N substituting for C (next to 3 Nb and 3 Ta) in VNb2TaC4 (R-3m) (1 in 16) was studied in r²SCAN+SOC, where its substitution energy equals -1.0 eV.
Within LDA, Zn substituting for Al in LiAlTe2 (I-42d) (1 in 10) (remark: doubtful: it includes the strain energy of another functional's geometry) is found to have a substitution energy of 1.3 eV.
Co$_\text{Mn}$ in Pd$_5$MnS (P4/mmm, No. 123) (1 of 4 replaced) was studied in SevenNet-0 (machine-learned potential), where its substitution energy equals 1.1 eV.
Within LDA, Sc$_\text{Ta}$ (next to 5 Se and 1 Te) in W$_2$Ta$_2$Se$_7$Te (Pm, No. 6) (1 of 4 replaced) (remark: doubtful: it includes the strain energy of another functional's geometry) is found to have a substitution energy of -0.5 eV.
Pt$_\text{Ir}$ (6-fold site) in Ni$_5$Ir$_3$Si$_8$ (Cm, No. 8) (1 of 6 replaced) was studied in HSE06, where its substitution energy equals 0.3 eV.
Te$_\text{Se}$ in ScYSe$_2$ (R$\bar{3}$m, No. 166) (1 of 14 replaced) was studied in PBEsol, where its substitution energy equals 1.1 eV.
Hg$_\text{Al}$ in Al$_2$AgCo (P$\bar{3}$m1, No. 164) (1 of 18 replaced) was studied in MACE-MPA-0 (machine-learned potential), where its substitution energy equals 1.3 eV.
Ti$_\text{W}$ in ordered W$_{0.5}$Mo$_{2.5}$Al (P$\bar{4}$m2, No. 115) (1 of 4 replaced) was studied in PBEsol, where its substitution energy equals -0.6 eV.
S$_\text{Cl}$ (4-fold site) in CdKCl$_3$ (Imma, No. 74) (1 of 18 replaced) was studied in LDA (remark: doubtful: it includes the strain energy of another functional's geometry), where its substitution energy equals 3.0 eV.
Sn$_\text{Ge}$ in Rh$_5$Sr$_2$Ge$_4$ (Fmmm, No. 69) (1 of 12 replaced) was studied in r2SCAN, where its substitution energy equals 0.3 eV.
Within mBEEF, In$_\text{Mg}$ in SnLaMg (P6$_3$/mmc, No. 194) (1 of 12 replaced) (remark: doubtful: it includes the strain energy of another functional's geometry) is found to have a substitution energy of 0.0 eV.
Within PBEsol, Zn$_\text{Ge}$ (6-fold site) in orthorhombic CaGe$_2$O$_5$ (1 of 8 replaced) is found to have a substitution energy of 4.4 eV.
Within OFR2, W$_\text{Nb}$ in NbTa$_2$CrC$_4$ (R3m, No. 160) (1 of 4 replaced) (remark: doubtful: it includes the strain energy of another functional's geometry) is found to have a substitution energy of 1.6 eV.
Within r²SCAN+rVV10, Si$_\text{Al}$ (site 3 of 4) in Al$_7$Rh$_2$Ru$_5$ (P2/m, No. 10) (1 of 14 replaced) is found to have a substitution energy of -0.3 eV.
Within HSE06, P$_\text{Sn}$ in LiNbO3-type SnZnO$_3$ (R3c, No. 161) (1 of 8 replaced) is found to have a substitution energy of 1.9 eV.
Within HSE06+D3(BJ), Te substituting for Se (site 4 of 7) in Ta2Mo2SSe7 (Pm) (1 in 14) is found to have a substitution energy of 0.7 eV.